r2SCAN meta-GGA run on Cu_Ru in a-Ru80P20, averaged over sites (remark: this method missed its lab check; a learned potential made the glass; sites were chosen for an easy hop of the host's atom) finished: activation energy offset from ruthenium self-diffusion by vacancy hopping (migration energy difference minus vacancy binding energy) = -0.56 eV